* Ba2AgAsO6 (space group I4/m), on the lattice of Ba2AgSbO6: HISS calculated smallest direct gap 2.259 eV
* TaGaSCl4 (space group C2): HSE calculated smallest direct gap 3.121 eV
* cubic strontium hafnium oxide Sr6HfO8 (space group Fm-3m): HSE calculated smallest direct gap 5.120 eV
* monoclinic Hf3S4Se2 (space group Cm): vdW-DF-cx calculated smallest direct gap 0.977 eV